Simulation summary

| compound | symmetry | method | calculated band gap [eV] |
|---|---|---|---|
| LiRbCl2 | Cmcm, No. 63 | HSEsol | 6.37 |